Simulation summary

- amorphous gallium-zinc oxide (1:5 Ga:Zn), O atom (neighbours Zn at 1.90 Å (which has 4 O), Zn at 1.94 Å (4 O), Zn at 1.95 Å (4 O), Zn at 1.99 Å (4 O)), no defects, quench #7, broadening = 1 eV, energy calibrated to expt. ZnO peak: r²SCAN with half a core hole (remark: not checked against measurements; a learned potential made the glass) O K-edge XAS peak cross-section (1st of 4 peaks) 0.75 Mb, O K-edge absorption cross section at the 2nd of 4 peaks 1.08 Mb, O K-edge XANES peak cross-section (peak 3 of 4) 0.53 Mb, O K-edge XAS peak cross-section (peak 4 of 4) 0.53 Mb
- CaTiO3 (perovskite, 8 f.u. cell, 1 Sr in place of Ca, 1 Zr in place of Ti), one SQS supercell relaxed to zero stress, P1 symmetry: DD-PBE0 on r²SCAN+rVV10 geometries (remark: not checked against measurements) calculated band gap Eg 4.01 eV
- monoclinic hafnium(IV) oxide, O-site vacancy next to H at an interstitial site, O site in a shell of 3 Hf, mean radius 2.08 Å, charge states +2 and +1 with net moments of 1 μB and 0 μB respectively, the +1 state being metastable: HSE06 hybrid DFT (remark: one charge is never the lowest (negative U); the pair isn't bound at some charges; the host also self-traps holes; such barriers missed their lab check, and real ones can be far lower) classical barrier for hole capture at charge state +1 (configuration-coordinate diagram) 2.07 eV, non-radiative hole-capture barrier by Marcus theory, starting from charge state +1 2.10 eV
- C diffusion along the Σ3 (111)[1-10] symmetric tilt grain boundary in bcc W: DFT (PBEsol) (remark: the same calculation in r2SCAN missed its lab check) Q ∥ [1-10] (incl. any defect formation) 2.63 eV, Q ∥ [11-2] (incl. any defect formation) 2.63 eV, activation energy in the easiest direction minus the bulk value 1.07 eV, activation energy of the triple product sδD_gb minus that of bulk diffusion (easiest direction) -2.04 eV